DFT results

Ta5VPt2 (P-4m2) by AM05 (remark: doubtful: it includes the strain energy of another functional's geometry) => energy of mixing ΔE$_{mix}$ (reference states: V$_{3}$Pt and Ta$_{3}$Pt, both in space group Pm$\bar{3}$n) 19.87 meV/atom